Simulation summary

mBEEF run on IrCoSi2 [Pmn2_1, orthorhombic], in the IrPdSi2 lattice finished: density of states within about 0.2 eV of the Fermi level = 0.729 states/eV per atom
PBEsol run on NaLiCuPS4 [I-4, tetragonal], (001) plane strained biaxially by +1.6%, remaining dimensions unchanged finished: static dielectric constant = 9.8